InGaAl2S6 [R3] by SevenNet-l3i5 (machine-learned potential) => formation energy -0.7 eV per atom
yttrium orthoaluminate (YAlO3) [#155] by MACE-MPA-0 (machine-learned potential) => formation energy -3.2 eV per atom [experiment: YAlO3 (perovskite, Pnma): formation enthalpy -1813.4 kJ/mol (298 K)]